DFT results

crystal; case; functional; remark; result
amorphous indium gallium oxide with an atomic In:Ga ratio of 1:1; "O atom (bonded to 2 In and 1 Ga; 3.24 Å from the defect) at interstitial H (charge +1; as a hydroxyl; nearest metals In at 2.7 Å, In at 2.7 Å, In at 2.9 Å, Ga at 2.9 Å and In at 3.0 Å)"; r²SCAN; "such values missed their lab check; a learned potential made the glass"; "oxygen-17 quadrupolar coupling C_Q 5.26 MHz; quadrupolar asymmetry 0.63"
amorphous InGaZnO4 generated with a cooling rate of 3 K/ps; "O atom (bonded to 1 In, 1 Ga and 2 Zn; 3.44 Å from the defect) at an O vacancy (charge +2; the missing O was bonded to 2 Ga and 1 Zn; nearest metals Ga at 1.9 Å, Zn at 1.9 Å, Ga at 2.0 Å, Zn at 3.2 Å and Zn at 3.3 Å)"; LAK on r2SCAN geometries; "such values missed their lab check; a learned potential made the glass"; oxygen-17 quadrupolar coupling C_Q 2.48 MHz
non-crystalline In–Ga–Zn oxide with [In]:[Ga]:[Zn] = 2:1:3; "O atom (bonded to 2 In and 1 Ga; 3.92 Å from the defect) at interstitial H (charge -1; as a hydroxyl; nearest metals Zn at 2.4 Å, Ga at 2.5 Å, In at 2.7 Å, In at 2.7 Å and In at 2.7 Å)"; LAK on r2SCAN geometries; "such values missed their lab check; a learned potential made the glass; metals trap two of the electrons, and in HSE06 such forms are almost never as stable as charge +1; includes a lasting rearrangement of the glass"; oxygen-17 quadrupolar coupling C_Q 4.36 MHz
non-crystalline In–Ga–Zn oxide with [In]:[Ga]:[Zn] = 4:1:1; O atom (bonded to 2 In and 2 Zn at 1.93 to 2.29 Å), defect-free quenched configuration #1; LAK on r2SCAN geometries; "such values missed their lab check; a learned potential made the glass"; oxygen-17 quadrupolar coupling C_Q -2.02 MHz
non-crystalline In–Ga–Zn oxide with [In]:[Ga]:[Zn] = 1:3:2; "O atom (bonded to 1 In, 1 Ga and 1 Zn; 2.58 Å from the defect) at an O vacancy holding two H (charge 0; as two H on metals; the missing O was bonded to 1 Ga and 3 Zn; nearest metals Ga at 1.8 Å, Zn at 2.0 Å, Zn at 2.2 Å, Zn at 2.2 Å and Ga at 3.0 Å)"; HSE06 on r2SCAN geometries; "such values missed their lab check; a learned potential made the glass"; oxygen-17 quadrupolar coupling C_Q -1.46 MHz
non-crystalline In–Ga–Zn oxide with [In]:[Ga]:[Zn] = 2:1:1; O atom (bonded to 2 In, 1 Ga and 1 Zn at 2.03 to 2.15 Å), defect-free quenched configuration #1; HSE06 on r2SCAN geometries; "such values missed their lab check; a learned potential made the glass"; oxygen-17 quadrupolar coupling C_Q 2.86 MHz
non-crystalline In–Ga–Zn oxide with [In]:[Ga]:[Zn] = 3:1:1; "O atom (bonded to 4 In; 3.12 Å from the defect) at interstitial H (charge -1; as a hydroxyl; nearest metals In at 2.5 Å, Zn at 2.7 Å, In at 2.7 Å, In at 2.8 Å and Zn at 3.1 Å)"; HSE06 on r2SCAN geometries; "such values missed their lab check; a learned potential made the glass; it may ionize in a larger cell; metals trap two of the electrons, and in HSE06 such forms are almost never as stable as charge +1"; oxygen-17 quadrupolar coupling C_Q 3.33 MHz
amorphous indium gallium oxide with an atomic In:Ga ratio of 3:1; "O atom (bonded to 2 In and 1 Ga; 3.28 Å from the defect) at an O vacancy holding one H (charge +1; as H on metal; the missing O was bonded to 1 In and 2 Ga; nearest metals Ga at 2.1 Å, In at 2.3 Å, Ga at 2.7 Å, Ga at 3.3 Å and In at 3.5 Å)"; r²SCAN; "such values missed their lab check; a learned potential made the glass"; "oxygen-17 quadrupolar coupling C_Q 6.20 MHz; quadrupolar asymmetry 0.29"
amorphous In-Ga-Zn oxide (In:Ga:Zn = 1:1:4); "O atom (bonded to 2 Ga and 2 Zn; to 2 Ga and 1 Zn without the defect; 3.41 Å from the defect) at an O vacancy holding two H (charge 0; as two H on metals; the missing O was bonded to 2 Ga and 1 Zn; nearest metals Zn at 1.9 Å, Ga at 1.9 Å, Ga at 2.1 Å, Ga at 3.0 Å and Ga at 3.1 Å)"; LAK on r2SCAN geometries; "such values missed their lab check; a learned potential made the glass; includes a lasting rearrangement of the glass"; oxygen-17 quadrupolar coupling C_Q -3.30 MHz
non-crystalline In–Ga–Zn oxide with [In]:[Ga]:[Zn] = 1:2:1; "O atom (bonded to 3 Ga and 1 Zn; 3.54 Å from the defect) at interstitial H (charge -1; as H on metal; nearest metals Ga at 1.7 Å, Zn at 1.7 Å, Ga at 2.5 Å, Zn at 2.7 Å and Ga at 3.0 Å)"; HSE06 on r2SCAN geometries; "such values missed their lab check; a learned potential made the glass; usually not the lowest form at this charge; includes a lasting rearrangement of the glass"; oxygen-17 quadrupolar coupling C_Q 2.75 MHz
non-crystalline In–Ga–Zn oxide with [In]:[Ga]:[Zn] = 1:3:6; O atom (bonded to 1 In and 3 Zn at 1.98 to 2.09 Å), defect-free quenched configuration #1; r²SCAN; "such values missed their lab check; a learned potential made the glass; the sign means little, as η is near 1"; "oxygen-17 quadrupolar coupling C_Q 1.87 MHz; quadrupolar asymmetry 0.95"
non-crystalline In–Ga–Zn oxide with [In]:[Ga]:[Zn] = 2:2:1; O atom (bonded to 2 In, 1 Ga and 1 Zn at 1.87 to 2.33 Å), defect-free quenched configuration #4; r²SCAN; "such values missed their lab check; a learned potential made the glass"; "oxygen-17 quadrupolar coupling C_Q -2.54 MHz; quadrupolar asymmetry 0.87"